{"compound": "MnOs", "space_group": "No. 187", "method": "r²SCAN", "E_f [eV per atom]": 0.01}